Within scalar-relativistic MP2, an isolated pair of neutral Mo and Hf atoms (lowest electronic state found, head-on collision, by centre-of-mass energy) (remark: not checked against measurements; lacks spin-orbit coupling, which matters here; far from CCSD(T), as second order isn't enough) is found to have a distance of closest approach (at 3 eV) of 1.599 Å, a distance of closest approach (at 10 eV) of 1.500 Å and a distance of closest approach (at 30 eV) of 1.350 Å.
A Cl atom (in Cl2Ti; bonded to Ti, and to Mo of the surface) of reacted TiCl4 (split into Cl2Ti (on Mo and O) and 2 × Cl (on Mo)) on Mo(110)-(2×1) with 0.5 ML of O in threefold hollow sites (adsorbed at an areal density of 0.89/nm²) was studied in r2SCAN ΔSCF on r2SCAN+rVV10 geometries (remark: not checked against measurements; other products may be lower), where its core-level Cl 2p3/2 binding-energy shift (relative to Cl bonded to Ti in gaseous TiCl4, after adding the adsorbate-free surface's work function) equals -1.93 eV, its initial-state part of the Cl 2p3/2 shift (relative to Cl bonded to Ti in gaseous TiCl4, after adding the adsorbate-free surface's work function) equals 0.43 eV and its final-state (screening) part of the Cl 2p3/2 shift (relative to Cl bonded to Ti in gaseous TiCl4, after adding the adsorbate-free surface's work function) equals -2.36 eV.